Calculated properties

Within r²SCAN+D3(BJ)-ATM, strontium gallate (Pnma) is found to have a ΔH_f of -2.41 eV per atom.
Hf4GaPbAs6 (I-42m) was studied in PET-OMat-S (machine-learned potential), where its ΔH_f equals -0.55 eV per atom.
Al3P2Sb (I-4m2) was studied in WC, where its ΔH_f equals -0.40 eV per atom.
MgV2Br6 (C2/m) was studied in r²SCAN (remark: not the ground state; doubtful: it includes the strain energy of another functional's geometry), where its ΔH_f equals -1.55 eV per atom.
Within GGA-PBEsol, Mg3Pd4Al2 (P-3m1) is found to have a ΔH_f of -0.72 eV per atom.
Within WC, Al2CO (I-42d) (remark: doubtful: it includes the strain energy of another functional's geometry) is found to have a ΔH_f of -1.28 eV per atom.
Ir2CuAl4 (R-3m) was studied in LDA (remark: doubtful: it includes the strain energy of another functional's geometry), where its ΔH_f equals -0.71 eV per atom.
Within GGA-PBEsol, CaAl3Au4 (P4/mmm) is found to have a ΔH_f of -0.44 eV per atom.
Within r²SCAN+D4, AgZn2AlS2O2 (Fmm2) is found to have a ΔH_f of -1.36 eV per atom.
Within HSE06, Au3Hg2In3Te8 (P-4) is found to have a ΔH_f of -0.32 eV per atom.
Within PET-MAD-S 1.6 (machine-learned potential), Sc2InAlN4 (R-3m) is found to have a ΔH_f of -1.40 eV per atom.
Within r²SCAN, Ga3AlSbAs3 (Pm) is found to have a ΔH_f of -0.41 eV per atom.
Within vdW-DF-C09, AgNiSb2 (P-3m1) is found to have a ΔH_f of -0.01 eV per atom.
Within MACE-MPA-0 (machine-learned potential), ZnIr2Sn2 (P-3m1) is found to have a ΔH_f of -0.23 eV per atom.
Within GGA-PBEsol, Ba3CaFe2S9 (P3m1) (remark: not the ground state) is found to have a ΔH_f of -1.14 eV per atom.
Within r²SCAN+D3(BJ), Cd3BeSeTe3 (R3m) is found to have a ΔH_f of -0.51 eV per atom.